Calculated properties

[DFT-PBEsol] La4Ir4Zn3Pd (P2/m, no. 10): longitudinal wave velocity of the polycrystalline aggregate = 3.931 km s⁻¹, transverse acoustic velocity vT in polycrystalline form = 1.823 km s⁻¹, ΘD (elastic) = 230.7 K